Calculated properties

Task: estimate the DFT-PBEsol result for NiPd₃AgCuIn₂ (Pm, no. 6).
Answer: average distance between Pd and its 12 nearest neighbours 2.775 Å

Task: estimate the DFT-PBE result for Co₄PdPtNi₈ (P2/m, no. 10).
Answer: average distance between Pd and its 12 nearest neighbours 2.624 Å and average distance between Pt and its 12 nearest neighbours 2.620 Å